Computed values

## La2Rh2Zn, thin film exposing the (001) face, roughly 12 angstroms thick, using the ordered phase's crystallographic axes, outermost rhodium atoms replaced by copper
PBEsol results
work function: 3.60 eV

## Rh2ZnIn5 [P42/m, #84], (001)-oriented surface, 10.7-Å-thick slab
HSE03 results
work function: 4.27 eV